Calculated properties

Q: What does r2SCAN+rVV10 give for Bi4VTe7 in P-3m1?
A: The average Bader volume of Bi is 26.9 Å³, the average Bader volume of V is 14.4 Å³ and the average Bader volume of Te is 39.1 Å³.

Task: estimate the r2SCAN+rVV10 result for LiGaSnSe4 in I-4.
Answer: average Bader volume of Li 3.8 Å³, average Bader volume of Ga 14.7 Å³, average Bader volume of Sn 21.2 Å³ and average Bader volume of Se 35.7 Å³

Q: What does r2SCAN give for Rb<sub>4</sub>NaCu<sub>3</sub>F<sub>12</sub> in I4/mmm?
A: The average Bader volume of Rb is 22.1 Å³, the average Bader volume of Na is 7.7 Å³, the average Bader volume of Cu is 8.2 Å³ and the average Bader volume of F is 13.5 Å³.

Task: estimate the r2SCAN result for BaScGa in P4/nmm.
Answer: average Bader volume of Ba 33.1 Å³, average Bader volume of Sc 14.7 Å³ and average Bader volume of Ga 44.9 Å³

Task: estimate the r2SCAN+rVV10 result for InSn<sub>3</sub>Bi in Pnma.
Answer: average Bader volume of In 26.8 Å³, average Bader volume of Sn 28.0 Å³ and average Bader volume of Bi 33.2 Å³

Q: What does r2SCAN give for La<sub>5</sub>Sn<sub>3</sub>Br in P6<sub>3</sub>/mcm?
A: The average Bader volume of La is 26.1 Å³, the average Bader volume of Sn is 43.0 Å³ and the average Bader volume of Br is 28.0 Å³.

Q: What does r2SCAN give for SrAgAl<sub>2</sub> in Cmcm?
A: The average Bader volume of Sr is 21.0 Å³, the average Bader volume of Ag is 31.7 Å³ and the average Bader volume of Al is 21.0 Å³.

Task: estimate the r2SCAN result for Y<sub>4</sub>FeGa in P-1.
Answer: average Bader volume of Y 22.1 Å³, average Bader volume of Fe 29.5 Å³ and average Bader volume of Ga 39.9 Å³

Task: estimate the r2SCAN result for WCr8 in I4/mmm.
Answer: average Bader volume of W 18.0 Å³ and average Bader volume of Cr 12.6 Å³

Q: What does r2SCAN+rVV10 give for Sb<sub>8</sub>Se<sub>9</sub> in R-3m?
A: The average Bader volume of Sb is 25.1 Å³ and the average Bader volume of Se is 30.2 Å³.

Q: What does r2SCAN give for MoGaAl in P-1?
A: The average Bader volume of Mo is 20.7 Å³, the average Bader volume of Ga is 15.3 Å³ and the average Bader volume of Al is 9.5 Å³.

Task: estimate the r2SCAN result for Sr<sub>2</sub>LaTa<sub>3</sub>O<sub>11</sub> in Immm.
Answer: average Bader volume of Sr 17.8 Å³, average Bader volume of La 17.5 Å³, average Bader volume of Ta 9.1 Å³ and average Bader volume of O 14.8 Å³